{"formula": "Hf3Zr3GaBi2", "sg": "P-62m", "xc": "LAK", "remark": "doubtful: it includes the strain energy of another functional's geometry", "energy of mixing from Hf6GaBi2 and Zr6GaBi2 in the P-62m structure [meV/atom]": -53.29}